First-principles data

Q: What does DFT-HSE06 give for SnSi3S8 (C2)?
A: The calculated Eg is 3.36 eV.

Q: What does PET-MAD-S 1.6 (machine-learned potential) give for K₂WAgF₆ (Fm3̄m) (remark: without LO-TO splitting)?
A: The highest optical phonon frequency at Γ is 497 cm-1.

Q: What does SevenNet-0 (machine-learned potential) give for LuTaS4 (P-4m2)?
A: The lowest zone-center optical phonon frequency (negative if imaginary) is 76.06 cm-1.

Q: What does MACE-MPA-0 (machine-learned potential) give for Y₂SiGeO₇ (Cm) (-2% uniaxial strain along [010])?
A: The E(ε) − E(0) is 1.482 meV per atom and the uniaxial stress (+ tensile, − compressive) is -1.681 GPa.